## Sc3Ir2 in I4/mcm
r2SCAN meta-GGA results
Ir d partial DOS at EF: 0.1742 per eV per Ir atom

## Sc4Ir7Si6 in Im-3m
r2SCAN meta-GGA results
Ir d partial DOS at EF: 0.4053 per eV per Ir atom